Computed values

With r2SCAN on HSE06 geometries, we obtain for Ca on Hf's site next to F on O's site in monoclinic HfO2 [P21/c] (charge 0, spin 1/2, on the O site with 3 Hf at a mean 2.08 Å, about C1 symmetry, nucleus: O with 1 O at 2.13 Å and 4 Hf at 2.21 to 2.34 Å, 2.13 Å from the atom with the most spin) (remark: this charge is never the stable one) a quadrupole coupling eQVzz/h of ¹⁷O of -5.58 MHz and a net spin on the atom (in its Voronoi cell) of 0.354 electrons.